DFT results

According to rev-vdW-DF2, the band of the N-H stretch of hydrogen-bonded NH bonded to two Si (one mode per cell) at the reacting site after the step N-H* + SiH3(NiPr2) → N-SiH3* + HNiPr2 on β-Si3N4(0001) (NH2: 6.0 nm⁻², NH: 6.0 nm⁻²) (1.5 nm² cell) (remark: such values missed their lab check in r2SCAN+rVV10; the product may have lower forms) has a harmonic wavenumber of 3272 cm-1. At the PBE0-D3(BJ)/SMD//B3LYP-D4 level, the H3PO4-assisted Si-N hydrolysis step in aqueous etching of SiCN (modeled by the Si(OH)3-NHCH3 cluster) (3 further explicit waters, etchant at 1 mol/L, associative path) (remark: this method missed its lab check; in ωB97M-V/SMD it lies below a neighboring minimum, so is no barrier from that side) shows a Gibbs free energy change from the isolated reactants to the second transition state (hydrogen transfer) at 25 °C of -17.6 kJ mol⁻¹. At the LAK level, LuGe2 (Cmcm) (remark: not checked against measurements) shows a S_F, summed over both spins of 23.5 Å⁻², an average Fermi velocity of 9.02 ×10⁵ m/s and an electronic density of states at the Fermi energy, N(E_F) of 0.366 states/(eV atom). At the transition-state theory on optB88-vdW//r2SCAN+rVV10 level, the reaction Ru(tmm)(CO)3 → Ru(tmm)(CO)2* + CO (Ru(tmm)(CO)3 = tricarbonyl(trimethylenemethane)ruthenium) at a full inhibitor layer of acetic acid (bound by AcOH + OH* → C2H3O2* + H2O; 4.1 per nm²) on non-crystalline TiO2 with 4.1 surface OH groups per square nanometer (1.46 nm² cell, gas at 10 Pa) (remark: not checked against measurements; an unconfirmed saddle; one patch of a glass that a learned potential made; with estimated vibrations) shows a lg(r_net / s⁻¹) per site, competing pathways excluded, T = 150 °C of -12.2, a lg(r_net / s⁻¹) per site, competing pathways excluded, T = 250 °C of -10.0 and a lg(r_net / s⁻¹) per site, competing pathways excluded, T = 350 °C of -8.5. According to HISS, an O vacancy with added 2 H near the interface of amorphous HfO2 on amorphous In3GaZn2O8 (6.4 Å into the amorphous In3GaZn2O8 from interface 1) (remark: one site in one model; a lower structure may be missing; the passivant doesn't stay bonded at the defect; not checked against measurements) has a binding energy against dissociation into 2 free H atoms (positive = bound), at E_F = E_V of amorphous In3GaZn2O8 of 10.60 eV and a total energy gain from adding 2 free H atoms, with the Fermi level in the middle of the gap of amorphous In3GaZn2O8 of 7.42 eV. At the r2SCAN+rVV10 level, a 5-atom Sb cluster on W(110) (lowest form found, unreacted with the surface) (remark: this method missed its lab check; a larger cell may hold a lower, longer shape) shows a binding energy of one atom to the rest of the adsorbed cluster, relative to an isolated adatom (positive if bound) of -0.18 eV. According to transition-state theory on ωB97M-V//r2SCAN+rVV10, the reaction O-H* + O-Hf(OH)3* → (O)2Hf(OH)2* + H2O (condensation; following O-H* + HfCl4 → O-HfCl3* + HCl and then O-HfCl3* + H2O → O-HfCl2(OH)* + HCl and then O-HfCl2(OH)* + H2O → O-HfCl(OH)2* + HCl and then O-HfCl(OH)2* + H2O → O-Hf(OH)3* + HCl; the grafted Hf is bonded to two O and one OH of the surface) on hydroxylated m-HfO2(-111) with 2.3 terminal and 2.3 bridging OH groups per nm² (1.31 nm² cell) (remark: not checked against measurements; the products lie above the transition state) has a log k (base 10, s⁻¹), 100 °C of -0.9, a log k (base 10, s⁻¹), 200 °C of 2.0, a log k (base 10, s⁻¹), 300 °C of 3.9 and a log k (base 10, s⁻¹), 400 °C of 5.2. At the HSE06-D3(BJ)//r2SCAN+rVV10 level, the etch step *Al + *NH2 + HF(g) → *Al-F + NH3(g) (HF turning NH2 into NH3) on (0001)-oriented AlN whose top aluminum layer is 75% NH2-capped and 25% NH3-capped (1.00 nm² cell) (remark: not checked against measurements; the polar slab has an unscreened field) shows a relative energy of the separated products (separated reactants = 0) of -1.50 eV, a ΔE_rxn (separated reactants → separated products, best site found) of -1.56 eV and a relative energy of the adsorbed product state (separated reactants = 0) of -0.31 eV. According to transition-state theory on r2SCAN+rVV10, a single Ga adatom on bare Si(100), with buckled dimers (p(2×2)) (remark: this method missed its lab check on barriers; may depend on the cell and k-mesh) has an adatom hop rate per path along the second-easiest diffusion direction at 25 °C of 9000 s⁻¹, an adatom hop rate per path along the second-easiest diffusion direction at 100 °C of 540000 s⁻¹, an adatom hop rate per path along the second-easiest diffusion direction at 250 °C of 5.8e+07 s⁻¹ and an adatom hop rate per path along the second-easiest diffusion direction at 400 °C of 7.7e+08 s⁻¹. At the transition-state theory on optB88-vdW//r2SCAN+rVV10 level, the reaction O-[C2H6ClSi]* + HfCl4 → O-HfCl3* + [C2H6ClSi]Cl at a full inhibitor layer of dichlorodimethylsilane (bound by SiMe2Cl2 + H* → SiC2H6Cl* + HCl; 2.8 per nm²), less one molecule per cell, on amorphous SiO2 with 4.1 OH per nm² (1.45 nm² cell, gas at 10 Pa) (remark: not checked against measurements; one patch of a glass that a learned potential made; the slab has a lower form; with estimated vibrations) shows a log10 of the surface reaction rate constant relative to the adsorbed state, k in s⁻¹, T = 250 °C of -7.5. According to r2SCAN+rVV10, monoclinic ZrO2 (P21/c) alloyed with Si at 12.5% of the metal sites (stress-free, one quasi-random Zr28Si4O64 cell) (remark: not checked against measurements; the monoclinic phase is strongly distorted; a more distorted form of the stress-free monoclinic phase is lower) has a smallest of the three pseudocubic lattice parameters of 5.059 angstrom, a middle pseudocubic lattice parameter of 5.115 angstrom and a long-axis lattice parameter of the pseudocubic cell of 5.347 angstrom. At the scalar-relativistic Hartree-Fock level, the Ar–I pair (neutral atoms, isolated) (lowest electronic state found, relative to the separate atoms) (remark: not checked against measurements) shows a two-body interaction energy at 2 Å separation of 6.745 eV, a two-body interaction energy at 2.2 Å separation of 3.715 eV, a two-body interaction energy at 2.4 Å separation of 2.050 eV, a two-body interaction energy at 2.6 Å separation of 1.131 eV, a two-body interaction energy at 2.8 Å separation of 0.621 eV and a two-body interaction energy at 3 Å separation of 0.338 eV. At the r2SCAN+rVV10 level, vacancy-compensated N-doped Hf0.5Zr0.5O2 (monoclinic, P21/c) with 9.38% N on anion sites and 4.69% vacancies on O sites (stress-free, one quasi-random Hf16Zr16O55N6 cell) shows a density of 7.859 g cm⁻³ and an effective phonon frequency of the polar modes of 350 cm-1. According to r2SCAN+rVV10, Pd adatom on freestanding 1H-MoS2 (monolayer, ε = 6% biaxial tension) with one S vacancy on each side, nearest to each other (where it lands, in a periodic sheet of 79 atoms) has a HOMO energy referenced to vacuum at the atom-bearing face of -5.69 eV and a lowest unoccupied level relative to vacuum on the atom side of -5.43 eV. At the r2SCAN level, Si substituting for F in CaF2 (Fm-3m) (remark: the spin is unsure) shows an unpaired-electron count n_unp at a net charge of +5 of 0.0, an unpaired-electron count n_unp at a net charge of +3 of 0.0, an unpaired-electron count n_unp at a net charge of +2 of 1, an unpaired-electron count n_unp at a net charge of +1 of 0.0, an unpaired-electron count n_unp at a net charge of 0 of 1 and an unpaired-electron count n_unp at a net charge of -1 of 2. According to ωB97M-V/SMD//B3LYP-D4, the fifth intermediate in the aqueous cleavage of the Si-N bond of Si(NH2)2F-NHSiH3 (a cluster model of silicon nitride) by H2F3⁻ (3 further explicit waters, etchant at 1 mol/L, associative path; at this point: adduct) has a WBI of the Si–N bond to the leaving group of 0.46, an IAO-derived charge of the silicon center of 1.85 e, a q_IAO(leaving N) of -0.97 e and a Wiberg bond index of the newly formed Si–O bond of 0.65. According to rev-vdW-DF2, atomic I adsorbed on Al/Ni-terminated NiAl(110) precovered with 4.3 I per nm² (0.94 nm² cell) has a net Bader charge of the adsorbate of -0.40 e, a work function change upon adsorption, ΔΦ of 0.18 eV and a highest harmonic vibrational frequency of the adsorbate of 108 cm-1. According to HSE06, the O-Ga pair (O_i–Ga_Zn) in InGaZnO4 (P2/m) (with its cations ordered, in its lowest form at each charge) (remark: the pair may not be bound; not checked against measurements) has a shift of the defect formation energy on -1.5% hydrostatic volume change, q = +1, Fermi level pinned at the valence band maximum of 216 meV, a shift of the defect formation energy on +1.5% hydrostatic volume change, q = +1, Fermi level pinned at the valence band maximum of -212 meV, a change in defect formation energy at -2% biaxial strain in the (001) plane for charge state +1, with the Fermi level at the VBM of 13 meV, a change in defect formation energy at +2% biaxial strain in the (001) plane for charge state +1, with the Fermi level at the VBM of 1 meV, a formation energy relative to the unstrained crystal at -1% strain under [100] uniaxial stress, charge +1, Fermi energy at the valence band edge of -17 meV and a formation energy relative to the unstrained crystal at +1% strain under [100] uniaxial stress, charge +1, Fermi energy at the valence band edge of 17 meV. At the rev-vdW-DF2 level, a 4-layer stack of WSe2 in AbA CaC AbA BcB stacking (sites lettered from the bottom, anions in capitals) (remark: not checked against measurements) shows an energy of the valence band top measured from the vacuum level above of -5.166 eV and a conduction band edge E_c relative to the vacuum level on the upper side of -4.072 eV. According to HSE06, Ti on Dy's site in Dy2O3 (Ia-3) (on the 8a site with 6 O neighbours at a mean 2.28 Å) (remark: less sure for a partly filled d or f shell; a charge may not be stable; the host's gap may be too narrow; this method missed its lab check) has an acceptor ionization energy (0/1-) of 5.37 eV and a (0/1-) defect level below the bottom of the conduction band of 0.11 eV. At the r2SCAN level, W on Os's site at the I2 stacking fault on (0001) in Os (P63/mmc) shows a Q_Bader(W), site nearest the fault plane of 1.04 e, a distance between tungsten and its closest atom, for W on the site nearest the fault plane of 2.692 angstrom, a Bader charge on W in the bulk-like region far from the fault of 1.07 e, a nearest-neighbor distance of W far from the fault of 2.684 angstrom and a defect relaxation volume away from the fault, in the bulk-like region of 1.7 Å3. According to RPBE on r2SCAN geometries, Co substituting for P in MoP (P-6m2) (remark: not checked against measurements) has a dissolution energy of Co with elemental bulk Co and P as reference states of 2.90 eV. According to ωB97M-V//ωB97X-D3(BJ), gaseous IrCl(CO)2⁺ (cation of: dicarbonylchloroiridium) has a ground-state 2S + 1 value of 2. At the B3LYP-D4/C-PCM with no outer waters level, the water-solvated [Zr(C2H2O3)(OH)2(H2O)3] complex (distorted pentagonal bipyramidal, singlet, ligand bound by 1 alcohol O and 1 carboxyl O; ligand, in any protonation state: glycolate) shows a bond length from Zr to the ligand's alcohol O of 2.047 Å, a Zr–O_carboxyl bond distance of 2.208 angstrom, a shortest Zr–O(hydroxide) distance of 2.012 angstrom, a longest Zr–O(hydroxide) bond length of 2.053 angstrom, a r_min(Zr–O_water) of 2.317 angstrom and a longest Zr–OH2 bond length of 2.407 angstrom. According to ωB97X-D3(BJ), gaseous MoOCl2⁻ (doublet, anion of: dichlorooxomolybdenum) has a molybdenum–oxygen distance of 1.659 angstrom, a Mo–Cl interatomic distance (central atom to ligand) of 2.342 angstrom, a θ(Cl–Mo–Cl) of 122 degrees and an angle subtended at Mo by Cl and O of 119 degrees. According to r2SCAN + T-matrix and Boltzmann transport, Ge on C's site in 3C-SiC (F-43m) (neutral, 1e20 defects/cm³) (remark: this method missed its lab check; may not be converged in the phonon mesh) has a lattice contribution to thermal conductivity at 300 K including boundary scattering with L_b = 20 nm of 29.1 W/mK, a lattice contribution to thermal conductivity at 300 K including boundary scattering with L_b = 100 nm of 62.0 W/mK and a lattice contribution to thermal conductivity at 300 K including boundary scattering with L_b = 1000 nm of 103 W/mK. At the scalar-relativistic r2SCAN level, an isolated pair of neutral Co and In atoms (lowest electronic state found) shows an energy of the highest occupied orbital at an internuclear distance of 0.7 Å of -4.81 eV, an energy of the highest occupied orbital at an internuclear distance of 0.8 Å of -4.77 eV, an energy of the highest occupied orbital at an internuclear distance of 0.9 Å of -5.05 eV, an energy of the highest occupied orbital at an internuclear distance of 1 Å of -5.16 eV, an energy of the highest occupied orbital at an internuclear distance of 1.1 Å of -4.99 eV and an energy of the highest occupied orbital at an internuclear distance of 1.2 Å of -4.16 eV. According to harmonic transition-state theory on rev-vdW-DF2, the dissociation of adsorbed CH3CH(CH3)NCH2 into adsorbed CH3CH(CH3)NCH and H on the Ni/Si-terminated NiSi(111) surface (remark: this method missed its lab check on barriers) has a log10 of the rate constant of the forward reaction in s⁻¹ at 200 °C of 6.3, a log10 of the rate constant of the forward reaction in s⁻¹ at 300 °C of 7.6, a log10 of the rate constant of the forward reaction in s⁻¹ at 400 °C of 8.5, a log10 of the reverse rate coefficient in s⁻¹ per surface site at 300 °C, for unit coverages of the reacting species of 7.1 and a log10 of the reactive sticking coefficient at 300 °C of 0.0. According to r2SCAN-D4//ωB97X-D3(BJ), the gas-phase dissociation EtCp → C5H4 (SMILES [C]1C=CC=C1) + C2H5 (parent molecule: ethylcyclopentadienyl radical) (remark: not checked against measurements) has a ΔE_diss(0 K) of 4.10 eV. According to RPBE//rev-vdW-DF2, the reaction HI* + F* → HF* + I* on Ru(0001) precovered with 11.8 O per nm² (1.02 nm² cell) (remark: the barrier may be too low, as DFT didn't follow the whole path; DFT didn't follow the whole path) has an activation barrier from reactants adsorbed at infinite separation of 0.41 eV and a reverse activation barrier from the separately adsorbed products of 1.71 eV. At the r2SCAN+rVV10 level, hexagonal wurtzite Al0.67Sc0.33N with a cation-site Mg fraction of 4.17% and an anion-site O fraction of 4.17% (stress-free, one quasi-random Al30Sc16Mg2N46O2 cell, lowest unconstrained path found for polarization reversal in 48 formula units) (remark: not checked against measurements) shows a polarization switching barrier of 60.6 meV per formula unit. According to HISS, an O vacancy occupied by a single H atom in a-Ga2O3 (mean over sites) (remark: a learned potential made the glass; not checked against measurements) has a vacancy-filling energy per H relative to H2 gas, with charge 0 empty and +1 filled and the Fermi energy at the conduction-band minimum (negative if favorable) of 0.55 eV and a vacancy-filling energy per H relative to H2 gas, with charge +2 empty and +1 filled and the Fermi energy at the conduction-band minimum (negative if favorable) of -1.71 eV.